| crystal | space group | system | functional | lattice thermal conductivity (a) [W/(m K)] | lattice thermal conductivity (b) [W/(m K)] | lattice thermal conductivity (c) [W/(m K)] |
|---|---|---|---|---|---|---|
| delafossite CuYO2 | R-3m, #166 | at 300 K | r2SCAN meta-GGA | 18 | 18 | 25 |